First-principles data

1. hcp Pt (P63/mmc): DFT (r2SCAN) plasma frequency 8.27 eV, rms Fermi velocity 5.20 ×10⁵ m/s, resistivity times mean free path 4.26 ×10⁻¹⁶ Ω m², lowest plasma frequency 7.25 eV, highest plasma frequency 8.74 eV, resistivity times mean free path along best axis 3.79 ×10⁻¹⁶ Ω m²; vs observed: Pt (Fm-3m): plasma energy 5.1 eV
2. GaRhRuSn (F-43m): DFT (r2SCAN) states at the Fermi level 0.36 per eV per atom
3. ordered Mn2In0.5Ga0.5C (P-6m2): DFT (r2SCAN) interband ε2 (3 eV) 16, interband ε2 (5 eV) 15
4. MgO5SrU (C2/c): DFT (r2SCAN) electron density of states mass 38 m_e, effective density of conduction states at 300 K 5.8e+21 per cm³, distance to the next conduction band 0.00 eV, hole mass 2.2 m_e, hole density of states mass 2.8 m_e, effective density of valence states at 300 K 1.2e+20 per cm³
5. YCuGa2 (Cmcm): DFT (r2SCAN) interband ε2 (0.5 eV) 19, interband ε2 (0.75 eV) 20, interband ε2 (1 eV) 36, interband ε2 (1.25 eV) 28, interband ε2 (1.5 eV) 24, interband ε2 (2 eV) 25
6. Cl2O2Sr2Zn (I4/mmm): DFT (r2SCAN) field gradient Vzz (Sr) 0.44 ×10²¹ V/m², field gradient's asymmetry (Sr) 0.00, quadrupole coupling size (Sr) 3.25 MHz, highest NQR line (Sr) 0.542 MHz, field gradient Vzz (Zn) 14.9 ×10²¹ V/m², field gradient's asymmetry (Zn) 0.00
7. Li3AlGeO5 (Pna21): DFT (r2SCAN) mean electron mass 0.51 m_e
8. TlPdCl6 (C2/m): r²SCAN+rVV10 shifted to the HSE06 gap refractive index at long wavelengths 2.62, electronic permittivity 6.87, refractive index at 589 nm 3.57, birefringence at long wavelengths 0.585, birefringence at 589 nm 2.239, onset of direct absorption at 1 per μm 1.21 eV
9. NbS2Sn (P63/mmc), 119Sn Mössbauer resonance: DFT (r2SCAN) isomer shift against CaSnO3 or SnO2 (Sn) 3.08 mm/s, quadrupole splitting (Sn) -1.18 mm/s, field gradient Vzz (Sn) 14.2 ×10²¹ V/m², field gradient's asymmetry (Sn) 0.00
10. Ni(VO)2(PO4)2·4H2O (I4/m): r²SCAN+U Curie Weiss temperature 44 K
11. Sr6Al2Bi (Immm): DFT (r2SCAN) net moment 0.1 μB/atom
12. ScMg14In (P4/mmm): DFT (r2SCAN) field gradient Vzz (Sc) 0.72 ×10²¹ V/m², field gradient's asymmetry (Sc) 0.00, quadrupole coupling size (Sc) 3.84 MHz, highest NQR line (Sc) 0.822 MHz, field gradient Vzz (In) -1.10 ×10²¹ V/m², field gradient's asymmetry (In) 0.00